Computed values

Ag7Ga2 in P-3m1, +2% uniaxial strain along [0001], other dimensions held | r²SCAN (remark: doubtful) | strain energy per atom: 2.799 meV/atom
Zn7S3Se4 in Imm2, -0.5% biaxial strain in the (001) plane | MACE-MPA-0+D3(BJ) (machine-learned potential) | strain energy per atom: 0.236 meV/atom | average of the two in-plane principal stresses (tension taken as positive): -0.359 GPa
SrTa2O6 in P-31m, -1.2% biaxial strain in the (10-10) plane | r²SCAN | strain energy per atom: 2.443 meV/atom | average of the two in-plane principal stresses (tension taken as positive): -2.034 GPa
V4Pd5Pt3 in C2, +3% biaxial strain in the (001) plane | PET-OMat-S (machine-learned potential) | strain energy per atom: 19.16 meV/atom | average of the two in-plane principal stresses (tension taken as positive): 6.742 GPa
orthorhombic O2 Pb1 in No. 62, +1.5% (010) biaxial strain | r²SCAN | strain energy per atom: 2.997 meV/atom | average of the two in-plane principal stresses (tension taken as positive): 2.632 GPa
orthorhombic Ag2 Ge1 S1 Se2 in No. 36, +1.2% (001) biaxial strain | PBEsol | strain energy per atom: 1.714 meV/atom | average of the two in-plane principal stresses (tension taken as positive): 1.005 GPa | density of states within about 0.4 eV of the Fermi energy: 0.129 states/eV per atom
Y2RePt3Si4 in P-4m2, +1.5% biaxial strain in the (001) plane | PET-MAD-S 1.6 (machine-learned potential) | strain energy per atom: 3.653 meV/atom | average of the two in-plane principal stresses (tension taken as positive): 2.349 GPa
orthorhombic In1 O7 Sc1 Si2 in No. 74, -2% (001) biaxial strain | PET-MAD-S 1.6 (machine-learned potential) | strain energy per atom: 13.30 meV/atom | average of the two in-plane principal stresses (tension taken as positive): -11.78 GPa
rhombohedral C3 N6 Y2 in No. 167, (0001) in-plane biaxial strain of +3.6%, no out-of-plane cell relaxation | PET-OMat-S (machine-learned potential) | strain energy per atom: 15.96 meV/atom | average of the two in-plane principal stresses (tension taken as positive): 4.073 GPa
monoclinic ordered NiSi₀.₂₅Ge₀.₇₅ in No. 6, +3% (010) biaxial strain | r²SCAN (remark: doubtful) | strain energy per atom: 10.69 meV/atom
cubic Cr1 Ge1 Mn1 V1 in No. 216, -3.6% strain applied along the [110] axis | PET-OMat-S (machine-learned potential) | strain energy per atom: 12.77 meV/atom | longitudinal stress in uniaxial tension (+) or compression (−): -8.745 GPa
Pb5S2Se2Te in C2/m, -2.25% uniaxial strain along [010], other dimensions held | r²SCAN | strain energy per atom: 6.440 meV/atom | longitudinal stress in uniaxial tension (+) or compression (−): -3.211 GPa